First-principles data

Compound, Symmetry, Functional, Result
YCdSn, I4/mmm, GGA-PBEsol, phonon-limited resistivity along the most conductive direction at 300 K 12.98 uOhm cm; ratio of the resistivity along the least conductive direction to that along the most conductive 2.61; electron-phonon resistivity at 77 K in the Ziman approximation 2.97 uOhm cm; phonon-limited (1/ρ)(dρ/dT) at T = 300 K 0.352 % per K; τ_Drude(300 K) 21.2 fs; plasma frequency (PBEsol) 3.76 eV
NaRh2AgBi2, P-3m1, GGA-PBEsol, phonon-limited resistivity along the most conductive direction at 300 K 17.14 uOhm cm; ratio of the resistivity along the least conductive direction to that along the most conductive 5.32; electron-phonon resistivity at 77 K in the Ziman approximation 5.20 uOhm cm; phonon-limited (1/ρ)(dρ/dT) at T = 300 K 0.34 % per K; τ_Drude(300 K) 10.7 fs; plasma frequency (PBEsol) 4.41 eV
YCo2Si2, I4/mmm, GGA-PBEsol, phonon-limited resistivity along the most conductive direction at 300 K 9.69 uOhm cm; ratio of the resistivity along the least conductive direction to that along the most conductive 1.79; line resistivity at 8 nm linewidth and 300 K (square cross-section) 19.1 uOhm cm
CsRb2, P63/mmc, GGA-PBEsol, phonon-limited resistivity along the most conductive direction at 300 K 18.80 uOhm cm; ratio of the resistivity along the least conductive direction to that along the most conductive 1.17; electron-phonon resistivity at 77 K in the Ziman approximation 4.97 uOhm cm; phonon-limited (1/ρ)(dρ/dT) at T = 300 K 0.334 % per K; τ_Drude(300 K) 22.1 fs; plasma frequency (PBEsol) 3.35 eV
IrCuBe2, Fm-3m, GGA-PBEsol, phonon-limited resistivity along the most conductive direction at 300 K 5.89 uOhm cm; ratio of the resistivity along the least conductive direction to that along the most conductive 1.00; electron-phonon resistivity at 77 K in the Ziman approximation 0.79 uOhm cm; phonon-limited (1/ρ)(dρ/dT) at T = 300 K 0.41 % per K; τ_Drude(300 K) 14.1 fs; plasma frequency (PBEsol) 7.68 eV
LaPdSb2, P4/nmm, r2SCAN meta-GGA, phonon-limited resistivity along the most conductive direction at 300 K 75.79 uOhm cm
HfZrB2O, R3m, GGA-PBEsol, phonon-limited resistivity along the most conductive direction at 300 K 9.92 uOhm cm; ratio of the resistivity along the least conductive direction to that along the most conductive 2.62; electron-phonon resistivity at 77 K in the Ziman approximation 1.06 uOhm cm; phonon-limited (1/ρ)(dρ/dT) at T = 300 K 0.42 % per K; τ_Drude(300 K) 17.5 fs; plasma frequency (PBEsol) 4.74 eV
Sr2Cu2I, P-6m2, GGA-PBEsol, phonon-limited resistivity along the most conductive direction at 300 K 13.18 uOhm cm; ratio of the resistivity along the least conductive direction to that along the most conductive 134.10; line resistivity at 8 nm linewidth and 300 K (square cross-section) 23.7 uOhm cm
Ac2Al2I, R-3m, r2SCAN meta-GGA, "phonon-limited resistivity along the most conductive direction at 300 K 20.77 uOhm cm; ratio of the resistivity along the least conductive direction to that along the most conductive 5.91; phonon-limited resistivity at 77 K from the Ziman formula (r2SCAN) 5.51 uOhm cm; r2SCAN relative temperature coefficient of the electron-phonon resistivity, d(ln ρ)/dT, at 300 K 0.354 % per K; Drude mean free time of electrons at 300 K from the r2SCAN functional 17.6 fs; ħω_p (r²SCAN) 3.11 eV"
LiPt2Cu, R-3m, GGA-PBEsol, phonon-limited resistivity along the most conductive direction at 300 K 3.39 uOhm cm; ratio of the resistivity along the least conductive direction to that along the most conductive 4.51; electron-phonon resistivity at 77 K in the Ziman approximation 0.75 uOhm cm; phonon-limited (1/ρ)(dρ/dT) at T = 300 K 0.36 % per K; τ_Drude(300 K) 24.3 fs; plasma frequency (PBEsol) 6.63 eV
Li2PdAl, F-43m, GGA-PBEsol, phonon-limited resistivity along the most conductive direction at 300 K 7.40 uOhm cm; ratio of the resistivity along the least conductive direction to that along the most conductive 1.00; electron-phonon resistivity at 77 K in the Ziman approximation 1.01 uOhm cm; phonon-limited (1/ρ)(dρ/dT) at T = 300 K 0.39 % per K; τ_Drude(300 K) 11.9 fs; plasma frequency (PBEsol) 7.45 eV
NiPtAl2, Fm-3m, GGA-PBEsol, phonon-limited resistivity along the most conductive direction at 300 K 10.34 uOhm cm; ratio of the resistivity along the least conductive direction to that along the most conductive 1.00; electron-phonon resistivity at 77 K in the Ziman approximation 2.09 uOhm cm; phonon-limited (1/ρ)(dρ/dT) at T = 300 K 0.35 % per K; τ_Drude(300 K) 8.9 fs; plasma frequency (PBEsol) 7.29 eV
Ti2TcRu, P4/mmm, r2SCAN meta-GGA, "phonon-limited resistivity along the most conductive direction at 300 K 9.46 uOhm cm; ratio of the resistivity along the least conductive direction to that along the most conductive 1.02; phonon-limited resistivity at 77 K from the Ziman formula (r2SCAN) 1.03 uOhm cm; r2SCAN relative temperature coefficient of the electron-phonon resistivity, d(ln ρ)/dT, at 300 K 0.384 % per K; Drude mean free time of electrons at 300 K from the r2SCAN functional 13.8 fs; ħω_p (r²SCAN) 6.11 eV"
Pt5SnSi, P4/mmm, r2SCAN meta-GGA, "phonon-limited resistivity along the most conductive direction at 300 K 13.72 uOhm cm; ratio of the resistivity along the least conductive direction to that along the most conductive 1.54; phonon-limited resistivity at 77 K from the Ziman formula (r2SCAN) 3.72 uOhm cm; r2SCAN relative temperature coefficient of the electron-phonon resistivity, d(ln ρ)/dT, at 300 K 0.348 % per K; Drude mean free time of electrons at 300 K from the r2SCAN functional 33.8 fs; ħω_p (r²SCAN) 2.84 eV"
D022 TiAl3, I4/mmm, GGA-PBEsol, phonon-limited resistivity along the most conductive direction at 300 K 9.69 uOhm cm; ratio of the resistivity along the least conductive direction to that along the most conductive 1.08; electron-phonon resistivity at 77 K in the Ziman approximation 0.71 uOhm cm; phonon-limited (1/ρ)(dρ/dT) at T = 300 K 0.42 % per K; τ_Drude(300 K) 27.2 fs; plasma frequency (PBEsol) 4.25 eV
YInSn2, P4/mmm, r2SCAN meta-GGA, "phonon-limited resistivity along the most conductive direction at 300 K 14.85 uOhm cm; ratio of the resistivity along the least conductive direction to that along the most conductive 1.05; phonon-limited resistivity at 77 K from the Ziman formula (r2SCAN) 3.22 uOhm cm; r2SCAN relative temperature coefficient of the electron-phonon resistivity, d(ln ρ)/dT, at 300 K 0.343 % per K; Drude mean free time of electrons at 300 K from the r2SCAN functional 6.5 fs; ħω_p (r²SCAN) 7.06 eV"